Simulation summary

Q: What does DFT (r2SCAN) give for V2Sn (I4/mmm)?
A: The bulk modulus is 115 GPa.

Q: What does r²SCAN shifted to the HSE06 gap give for AcAgOSe (P4/nmm)?
A: The refractive index at 589 nm (across c) is 2.76 and the refractive index at 589 nm (along c) is 2.68.

Task: estimate the DFT (r2SCAN) result for Sc6Co2Pd (Immm).
Answer: energy of formation -0.3 eV/atom

Q: What does DFT (r2SCAN) give for PdZn2Al (P4/mmm)?
A: The plasma frequency is 8.06 eV, the rms Fermi velocity is 12.8 ×10⁵ m/s, the resistivity times mean free path is 9.84 ×10⁻¹⁶ Ω m², the lowest plasma frequency is 7.82 eV, the highest plasma frequency is 8.18 eV and the resistivity times mean free path along best axis is 9.69 ×10⁻¹⁶ Ω m².

Task: estimate the r²SCAN+rVV10 result for Rb2Cd2InCl7 (I4/mmm).
Answer: electrons per atom (filled shells, Rb 4p) 6.0, band centre from the valence band top (filled shells, Rb 4p) -9.06 eV, electrons per atom (filled shells, Cd 4d) 10, band centre from the valence band top (filled shells, Cd 4d) -6.89 eV, electrons per atom (filled shells, In 5s) 2.0 and band centre from the valence band top (filled shells, In 5s) -1.44 eV

Task: estimate the DFT (r2SCAN) result for CaRhIn5 (P4/mmm).
Answer: unscreened plasma energy of free electrons 5.07 eV, least unscreened plasma energy over polarisations 4.76 eV, lowest plasmon 11.99 eV, plasmonic quality −ε1/ε2 at 633 nm 0.48, sunlight absorbed by an opaque piece 33 % and daylight through a 10 nm film 19 %

Task: estimate the r²SCAN+rVV10 result for LiTl2IrCl6 (P-3m1).
Answer: field gradient Vzz (Cl) 17.6 ×10²¹ V/m², field gradient's asymmetry (Cl) 0.11, quadrupole coupling size (Cl) 34.7 MHz and highest NQR line (Cl) 17.4 MHz

Q: What does DFT (r2SCAN) give for BaTe2O6 (Cmcm)?
A: The electron density of states mass is 1.2 m_e, the effective density of conduction states at 300 K is 3.3e+19 per cm³, the distance to the next conduction band is 1.46 eV, the hole mass is 2.5 m_e, the hole density of states mass is 5.6 m_e and the effective density of valence states at 300 K is 3.4e+20 per cm³.